## Ba3MnRu2O9 (barium manganese ruthenium oxide) (#164)
r2SCAN+U results
rms atomic displacement of barium per Cartesian direction at 0 K: 0.035 angstrom
rms atomic displacement of manganese per Cartesian direction at 0 K: 0.043 angstrom
rms atomic displacement of ruthenium per Cartesian direction at 0 K: 0.029 angstrom
rms atomic displacement of oxygen per Cartesian direction at 0 K: 0.059 angstrom